First-principles data

We ran r2SCAN shifted to the HSE06 gap on ScCu₂YO₄ [P3̄m1, trigonal] and found that its threshold energy for direct absorption of 1 per micrometer is 3.83 eV, its theoretical E_onset − E_g is 0.09 eV, its threshold energy for direct absorption of 10 per micrometer is 3.87 eV, its direct-transition absorption coefficient α(589 nm) is 0.00 per μm and its theoretical maximum power conversion efficiency of a 0.5 μm thick solar cell from direct absorption is 0.2 %.